| Formula | Space group | System | Functional | Remark | Result |
|---|---|---|---|---|---|
| indium zinc oxide (amorphous, 2 In per 1 Zn) | - | In atom (with a share of the trapped electrons; neighbours O at 2.11, 2.25, 2.31 and 2.43 Å; nearest metal In at 2.78 Å; 1.88 Å from the defect) at an O vacancy (charge 0; the missing O was bonded to 3 In; nearest metals In at 1.9 Å, In at 2.0 Å, In at 2.5 Å, Zn at 3.0 Å and Zn at 3.1 Å) | LAK ΔSCF on r2SCAN geometries | not checked against measurements; a learned potential made the glass | In 3d BE shift vs. mean In BE of the defect-free film -0.03 eV |
| monoclinic hafnium(IV) oxide | P21/c | defect pair of a tin-on-hafnium substitution and a nitrogen-on-oxygen substitution (Sn(Hf)–N(O)), net charge +2, electron spin 1/2, host O site with 3 bonds to Hf averaging 2.08 Å, symmetry close to C1 | DD-PBE0 on HSE06 geometries | - | summed spin population Σρ(Hf) 0.01 electrons; summed spin population Σρ(N) 0.78 electrons; summed spin population Σρ(O) 0.21 electrons; summed spin population Σρ(Sn) 0.00 electrons |